{"compound": "bare Si(100), with buckled dimers (p(2×2)) versus amorphous Si3N4 with 4.3 NH2 and 4.3 NH per nm²", "system": "initial uptake of SiH4 with no inhibitor, under 10 Pa of precursor", "method": "transition-state theory on optB88-vdW//r2SCAN+rVV10 (no better than guessing on published processes)", "remark": "r2SCAN+rVV10 missed its lab check on sticking probabilities; first steps on ideal surfaces, not a film's selectivity; one patch of a glass that a learned potential made; the slab has a lower form; this approach missed its lab check on selectivity; uptake on Si3N4 may be too low", "log₁₀ of the uptake rate on bare Si relative to that on Si3N4 (T = 400 °C)": 9.7, "log₁₀ of the uptake rate on bare Si relative to that on Si3N4 (T = 500 °C)": 8.4}